First-principles data

compound	space group	theory	formation energy [eV/atom]
BaIn11Ga	C2/m, #12	r2SCAN	-0.1
Ce4AsS3	I4/mmm, #139	r2SCAN	-2.2
PbOs(PO4)2	C2/m, #12	r2SCAN	-1.9
SrCa5S6	C2/m	r2SCAN	-2.5